Computed values

[r2SCAN+rVV10] Pca2_1 HfO2 (111) slab in vacuum (6 cation layers), 1×2 slab, polar c axis, OH⁻ and H⁺ adsorbed on the positive and negative faces respectively, 2 of each per 90 Å² cell (remark: not checked against measurements): surface energy per unit area (mean of both faces, relative to the crystal and free H2O at 0 K) = 1.3 J/m², E_rel w.r.t. monoclinic P21/c bulk and H2O(g) at 0 K = 343.9 meV per cation, polymorph energy of the bulk from which the slab was cut, measured from the monoclinic (P21/c) bulk = 44.8 meV per cation, adsorption energy ΔE_ads of H2O on the bare slab, normalized per pair of surface charges added (negative if stabilizing) = -2.931 eV
[r2SCAN+rVV10] Pca2_1 ZrO2 (001) slab in vacuum (6 cation layers), polar along c, 1×2 lateral cell, O²⁻ excess on the positive face and equal deficit on the negative face, each 1 per 53 Å² (remark: not checked against measurements): surface energy per unit area (mean of both faces) = 2.1 J/m², energy measured from that of the bulk P21/c monoclinic structure = 623.0 meV per cation, polymorph energy of the bulk from which the slab was cut, measured from the monoclinic (P21/c) bulk = 34.8 meV per cation, vacuum level difference between the polar faces (positive minus negative) = -0.61 eV
[LDA on r2SCAN+rVV10 geometries] free-standing (112) slab of tetragonal (P42/nmc) Hf0.5Zr0.5O2 with 8 cation layers, indexing cell 3.6 × 3.6 × 5.2 Å, alternate-plane Hf/Zr order, substitution per face: 3 NH for O per 37 Å² (remark: not checked against measurements): surface energy per unit area (mean of both faces, relative to the crystal and free NH3 and H2O at 0 K) = 2.9 J/m², energy with respect to the bulk monoclinic (P21/c) phase and isolated NH3 and H2O molecules at 0 K = 909.2 meV per cation, polymorph energy of the bulk from which the slab was cut, measured from the monoclinic (P21/c) bulk = 84.7 meV per cation
[PBEsol] Ru(30-34) slab (No. 194), unreconstructed stepped surface, (10-11) terraces with closely spaced top two planes, edge termination second lowest in PBEsol energy, with 7-fold coordinated Ru as its least coordinated atom (remark: not checked against measurements): surface energy per unit area = 3.5 J/m²